formula; system; theory; remark; result
β-Si3N4(0001) termination carrying 6.0 NH2 + 6.0 NH per nm²; "F atom (in F4H2NW; bonded to W; accepting an H bond from N; one of 3 alike) of the adsorbed product of the step N-WF5* + NH3 → N-WF4(NH2)* + HF (earlier: WF6 binds at N-H and loses F as HF), coverage 0.67 per nm²"; HSE06 ΔSCF on r²SCAN+rVV10 geometries; "not checked against measurements; the product may have lower forms"; core-level F 1s binding-energy shift (relative to F bonded to W in gaseous WF6) -5.31 eV
amorphous InGaZnO4 cooled from the melt at 3 K/ps; "Ga atom (with a share of the trapped electrons; neighbours O at 1.84, 1.89 and 1.99 Å; nearest metal In at 2.81 Å; 1.64 Å from the defect) at an O vacancy (charge 0; the missing O was bonded to 2 In and 1 Ga; nearest metals Ga at 1.6 Å, In at 1.8 Å, In at 2.4 Å, Ga at 3.3 Å and Zn at 3.4 Å)"; LAK on r²SCAN geometries; "such values missed their lab check; a learned potential made the glass"; "quadrupole coupling C_Q of ⁷¹Ga 18.7 MHz; field-gradient asymmetry η 0.65"
Sc at the Σ11 (113)[1-10] symmetric tilt grain boundary in fcc Rh; substituting for Rh, 1.19 solute atoms per nm²; r²SCAN + Landauer transport; "this method missed its lab check on pure metals' clean boundaries; may not be converged"; "specific resistance added to the clean boundary's 0.067 fΩ m²; specific resistance 0.261 fΩ m²; mean electron reflection probability 38.1 %; Landauer conductance per area 1.461 ×10¹⁵ S/m²"
B19 Mg0.5Cd0.5; r2SCAN structure, axes b < a < c; DFT-r2SCAN; -; mean Fermi velocity 12.2 ×10⁵ m/s
gaseous SeO; name: selenium monoxide; binary-encounter-Bethe (BEB) theory on Hartree-Fock orbitals with an ωB97M-V threshold; not checked against measurements; "total electron-impact ionization cross section at 100 eV 4.90 Å²; total electron-impact ionization cross section at 200 eV 3.90 Å²; total electron-impact ionization cross section at 500 eV 2.30 Å²; total electron-impact ionization cross section at 1000 eV 1.40 Å²"
gaseous Al(C2H5)2(acac); acac: acetylacetonate; ωB97X-D3(BJ); -; dipole moment 4.34 D
gas-phase dissociative electron attachment e⁻ + ZnMe(OEt) → Zn(OEt) + CH3⁻; -; ωB97M-V//ωB97X-D3(BJ); not checked against measurements; thermochemical threshold energy at 0 K 3.20 eV
atomic Si adsorbed on Co/Si-terminated CoSi(100) precovered with 14.1 Si per nm²; 1.56 nm² cell; rev-vdW-DF2; an adsorbed state may be short-lived; "net Bader charge on the adsorbate 0.24 e; work function change on adsorption 0.12 eV; highest harmonic wavenumber of the adsorbate 331 cm-1"
gas-phase reaction NiI2 + SiH4 → NiHI + SiH3I; -; r²SCAN-D4//PBE0-D3(BJ); not checked against measurements; reaction enthalpy at 298 K 104.5 kJ/mol
silicon (100) surface, 2×1 dimer reconstruction, with one chlorine atom on each dimer atom; reaction Cl* + PH2(tBu) → PH(tBu)* + HCl (PH2(tBu) = (tert-butyl)phosphine), 1.18 nm² cell; ωB97M-V//r²SCAN+rVV10; not checked against measurements; "reaction energy (from the separated reactants to the adsorbed products) 0.27 eV; reaction energy (from the separated reactants to the separated products) 0.47 eV; desorption energy of the gaseous product 0.20 eV"
clean amorphous Al2O3 surface; etch step HCl(g) → Cl (on 1 Al) + H (on 1 O) (HCl splitting its H-Cl bond, starting over Al and O), 1.11 nm² cell; r²SCAN+rVV10; "one patch of a glass that a learned potential made; charges from the smooth valence density"; total Bader charge of the atoms that came from the gas (with the products adsorbed) -0.18 e
gas-phase dissociation La(tBu)Cl2⁻ → La(tBu)Cl⁻ (rearranged) + Cl; -; ωB97M-V//ωB97X-D3(BJ); not checked against measurements; dissociation energy at 0 K 5.50 eV